DFT results

Sc3GaO6 (space group R-3, #148) | r²SCAN | shear modulus: 86 GPa | Young's modulus: 223 GPa
LiPd6Pb (space group P63/mmc, #194) | r²SCAN | shear modulus: 22 GPa | Young's modulus: 62 GPa